Computed values

1. Sn3Ge5 in Pmm2: r2SCAN density of states within about 0.4 eV of the Fermi level 0.060 states/eV per atom